Within LAK on r²SCAN geometries, a Zn atom (with a share of the trapped electrons; neighbours O at 1.97 and 2.07 Å; H at 1.93 Å; nearest metal In at 2.64 Å; 1.93 Å from the defect) at an O vacancy holding one H (charge -1; as H on metal; the missing O was bonded to 1 Ga and 2 Zn; nearest metals Ga at 1.8 Å, Zn at 2.1 Å, Zn at 2.6 Å, In at 2.9 Å and Ga at 3.1 Å) in amorphous InGaZnO4 of low density (5.53 g/cm³) (remark: such values missed their lab check; a learned potential made the glass; the structure isn't a minimum in HSE06; it may ionize in a larger cell; metals trap two of the electrons, and in HSE06 such forms are almost never as stable as charge +1; includes a lasting rearrangement of the glass) is found to have a quadrupole coupling C_Q of ⁶⁷Zn of 28.0 MHz and a field-gradient asymmetry η of 0.50.